DFT results

compound	space group	system	method	result
(100)-oriented FePd2Ni6 surface	C2/m	10.2 Å thick	MS-PBEl	density of states within about 0.2 eV of the Fermi level 0.870 states/eV per atom; spin polarisation near the Fermi level -62.29 %; largest spin moment on one atom 3.150 μB
(001)-oriented TaSn surface	P2_13	10.8 Å thick	rMS-RPBEl	density of states within about 0.2 eV of the Fermi level 0.484 states/eV per atom
(110)-oriented NiZnAl4 surface	I4_1/amd	10.2 Å thick	DFT-LDA	density of states within about 0.2 eV of the Fermi level 0.413 states/eV per atom
Pt2PdSi4	R-3m	-	HISS	density of states within about 0.2 eV of the Fermi level 0.242 states/eV per atom
V2WSi2	P4/mbm	-	DFT-LDA	density of states within about 0.2 eV of the Fermi level 0.832 states/eV per atom
(110)-oriented MoRh3Zn2 surface	P4/mmm	8.0 Å thick	HSEsol	density of states within about 0.2 eV of the Fermi level 0.416 states/eV per atom
(110)-oriented RuNi2Cu surface	P4/mmm	3.6 Å thick	GGA-PBEsol	density of states within about 0.2 eV of the Fermi level 1.237 states/eV per atom
CoNi2Zn	R-3m	-	r2SCAN meta-GGA	density of states within about 0.2 eV of the Fermi level 0.980 states/eV per atom; mean Fermi velocity 3.316 10⁵ m/s; spin polarisation near the Fermi level -66.25 %; largest spin moment on one atom 1.989 μB